Crystal & Symmetry & System & Method & Remark & Result \\
\hline
tetragonal ordered Ga$_{0.2}$Al$_{0.8}$P & I-4 & +0.8% biaxial strain in the (001) plane & DFT (PBEsol) & - & energy difference ΔE with respect to the unstrained lattice 0.997 meV/atom; average of the two in-plane principal stresses (tension taken as positive) 1.002 GPa \\
LiLa2CuO2S2 & P-4m2 & +1.6% biaxial strain in the (100) plane, other dimensions held & r2SCAN+D4 & - & energy difference ΔE with respect to the unstrained lattice 5.031 meV/atom; average of the two in-plane principal stresses (tension taken as positive) 2.870 GPa \\
hexagonal Ni$_5$Pt & P-6m2 & -0.75% biaxial strain in the (0001) plane & hybrid DFT (HSE06) & doubtful: the run may have ended in a false, metastable or unconverged electronic or spin state & energy difference ΔE with respect to the unstrained lattice 75.74 meV/atom \\
B19 VPt & Pmma & +1.6% uniaxial strain along [010] & MACE-MPA-0 (machine-learned potential) & - & energy difference ΔE with respect to the unstrained lattice 3.818 meV/atom; uniaxial stress (+ tensile, − compressive) 5.170 GPa \\
tetragonal Pd$_5$Ti$_3$ & P4/mmm & +1.6% biaxial strain in the (110) plane, other dimensions held & hybrid DFT (HSE06) & - & energy difference ΔE with respect to the unstrained lattice 9.566 meV/atom; average of the two in-plane principal stresses (tension taken as positive) 5.987 GPa \\
Ga4PSb3 & Cm & -1.6% biaxial strain in the (001) plane & hybrid DFT (HSE06) & - & energy difference ΔE with respect to the unstrained lattice 5.150 meV/atom; average of the two in-plane principal stresses (tension taken as positive) -1.980 GPa \\
tetragonal TiGeO$_4$ & I-4m2 & +2% biaxial strain in the (001) plane, other dimensions held & rigid-ion Morse (force field) & - & energy difference ΔE with respect to the unstrained lattice 13.69 meV/atom; average of the two in-plane principal stresses (tension taken as positive) 9.550 GPa \\
trigonal BiPbPtO$_6$ & P312 & +1.2% biaxial strain in the (0001) plane & SevenNet-0 (machine-learned potential) & - & energy difference ΔE with respect to the unstrained lattice 2.220 meV/atom; average of the two in-plane principal stresses (tension taken as positive) 1.935 GPa \\
monoclinic PdRb$_2$AsP & P2$_1$/m & +2.4% biaxial strain in the (001) plane, other dimensions held & DFT (r2SCAN) & - & energy difference ΔE with respect to the unstrained lattice 4.874 meV/atom; average of the two in-plane principal stresses (tension taken as positive) 1.018 GPa \\
orthorhombic LaGaO3 & Pnma & -0.75% biaxial strain in the (001) plane & DFT (r2SCAN) & - & energy difference ΔE with respect to the unstrained lattice 1.212 meV/atom; average of the two in-plane principal stresses (tension taken as positive) -2.227 GPa \\
tetragonal CdBeO$_2$ & I-42d & +1% uniaxial strain along [100] & DFT (r2SCAN) & - & energy difference ΔE with respect to the unstrained lattice 0.442 meV/atom; uniaxial stress (+ tensile, − compressive) 1.415 GPa \\
tetragonal AlSc$_2$N$_3$ & I4/mmm & +2.25% uniaxial strain along [001], other dimensions held & SCAN & - & energy difference ΔE with respect to the unstrained lattice 5.873 meV/atom; uniaxial stress (+ tensile, − compressive) 7.940 GPa \\
rhombohedral ordered Ge$_{0.75}$Si$_{0.25}$ & R3m & +2% biaxial strain in the (0001) plane & AM05 & - & energy difference ΔE with respect to the unstrained lattice 9.344 meV/atom; average of the two in-plane principal stresses (tension taken as positive) 3.225 GPa \\
Cd3ZnTe4 & Amm2 & +3% uniaxial strain along [100], other dimensions held & DFT (r2SCAN) & - & energy difference ΔE with respect to the unstrained lattice 5.966 meV/atom; uniaxial stress (+ tensile, − compressive) 1.859 GPa \\
rhombohedral Al$_2$In$_3$P$_4$Sb & R3m & +4.5% biaxial strain in the (0001) plane & DFT (r2SCAN) & - & energy difference ΔE with respect to the unstrained lattice 41.41 meV/atom; average of the two in-plane principal stresses (tension taken as positive) 5.447 GPa \\
monoclinic Hg$_2$Cu$_4$SiGeS$_8$ & Pm & -0.5% uniaxial strain along [100] & DFT (PBEsol) & - & energy difference ΔE with respect to the unstrained lattice 0.185 meV/atom; uniaxial stress (+ tensile, − compressive) -0.622 GPa \\
gamma-gallium monoselenide & - & -2% uniaxial strain along [1-100] & SevenNet-l3i5+D3(BJ) (machine-learned potential) & - & energy difference ΔE with respect to the unstrained lattice 2.113 meV/atom; uniaxial stress (+ tensile, − compressive) -1.376 GPa \\
spinel V$_2$MgO$_4$ & - & +1.6% uniaxial strain along [001] & SevenNet-0 (machine-learned potential) & not the ground state & energy difference ΔE with respect to the unstrained lattice 0.018 meV/atom; uniaxial stress (+ tensile, − compressive) 0.173 GPa \\
rhombohedral barium metatitanate & - & -1.6% biaxial strain in the (11-20) plane & MACE-MPA-0 (machine-learned potential) & - & energy difference ΔE with respect to the unstrained lattice 5.387 meV/atom; average of the two in-plane principal stresses (tension taken as positive) -4.195 GPa \\
Mg2Cd3SSe4 & R3m & -0.75% biaxial strain in the (0001) plane & DFT (r2SCAN) & - & energy difference ΔE with respect to the unstrained lattice 0.852 meV/atom; average of the two in-plane principal stresses (tension taken as positive) -0.678 GPa \\
L12 Co$_3$Ti & - & +1.5% biaxial strain in the (001) plane, other dimensions held & MEAM (force field) & - & energy difference ΔE with respect to the unstrained lattice 6.796 meV/atom; average of the two in-plane principal stresses (tension taken as positive) 5.994 GPa \\
cubic gallium(III) antimonide & - & -1% biaxial strain in the (001) plane & PET-OMat-S (machine-learned potential) & - & energy difference ΔE with respect to the unstrained lattice 1.588 meV/atom; average of the two in-plane principal stresses (tension taken as positive) -0.835 GPa \\
tetragonal TiSiC$_2$ & P-4m2 & +1% uniaxial strain along [001] & DFT (PBEsol) & - & energy difference ΔE with respect to the unstrained lattice 0.747 meV/atom; uniaxial stress (+ tensile, − compressive) 2.177 GPa \\
tetragonal ordered AlP$_{0.5}$As$_{0.5}$ & P-4m2 & -2.4% uniaxial strain along [001] & PET-MAD-S 1.6 (machine-learned potential) & - & energy difference ΔE with respect to the unstrained lattice 2.882 meV/atom; uniaxial stress (+ tensile, − compressive) -1.751 GPa \\